revPBE+D3(BJ) gives CuAu-ordered Ga₂AsSb a highest zone-center phonon frequency of the computed cell of 263.2 cm-1.
PET-OMat-S (machine-learned potential) predicts that Sn₂Pb₄S₄TeSe (Amm2) has a highest zone-center phonon frequency of the computed cell of 227.7 cm-1.
MACE-MPA-0+D3(BJ) (machine-learned potential) predicts that Nb₂ScYO₈ (P2) has a highest zone-center phonon frequency of the computed cell of 782.7 cm-1.
PBE predicts that SiGeO₄ (P6₃) has a highest zone-center phonon frequency of the computed cell of 1153 cm-1.
MACE-MPA-0 (machine-learned potential) predicts that CdPbSeS (I-4m2) has a highest zone-center phonon frequency of the computed cell of 213.3 cm-1.
GFN1-xTB (tight binding) gives zinc-blende AlAs (F-43m) a highest zone-center phonon frequency of the computed cell of 352.3 cm-1.
PBEsol gives Pb₄TeS₃ (Pm-3m) a highest zone-center phonon frequency of the computed cell of 121.0 cm-1.
PBEsol+D3 gives Zn₂Cd₂SiGeS₈ (C2/m) a highest zone-center phonon frequency of the computed cell of 446.2 cm-1.